DFT results

The neutral B_i defect in Sr2NiCu3Si2 (P3m1) (32-atom cell, from the pure elements) was studied in BEEF-vdW (remark: doubtful: it includes the strain energy of another functional's geometry), where its ΔE_f equals 1.44 eV. Within r²SCAN, the neutral V_As defect (site 2 of 2) in La8As4PSe3 (R-3m) (32-atom cell, from the pure elements) is found to have a ΔE_f of 4.57 eV. The neutral Vac_V defect in VHf2TaC4 (R-3m) (32-atom cell, from the pure elements) was studied in r2SCAN+SOC (remark: doubtful: it includes the strain energy of another functional's geometry), where its ΔE_f equals 6.55 eV. The neutral V_Ga defect (next to 2 As and 2 Sb) in ordered In0.5Ga0.5As0.25Sb0.75 (Amm2) (32-atom cell, from the pure elements) was studied in r2SCAN+rVV10 (remark: doubtful: it includes the strain energy of another functional's geometry), where its ΔE_f equals 2.53 eV. Within GGA-PBEsol, the neutral Au_Cs defect in Cs2AuBi (Cmcm) (32-atom cell, from the pure elements) is found to have a ΔE_f of 1.10 eV. Within HSE, a neutral He interstitial in Zr6AuGa (Pm-3) (32-atom cell, from the pure elements) (remark: doubtful: it includes the strain energy of another functional's geometry) is found to have a ΔE_f of 2.41 eV. Within r2SCAN+rVV10, the neutral V_Ti defect (next to 8 Ti) in Ti3In (Fm-3m) (32-atom cell, Ti-rich) (remark: doubtful: it includes the strain energy of another functional's geometry) is found to have a ΔE_f of 1.40 eV. The neutral V_Se defect in ordered Mg0.25Zn0.75Se (P-43m) (32-atom cell, from the pure elements) was studied in GGA-PBEsol, where its ΔE_f equals 3.53 eV.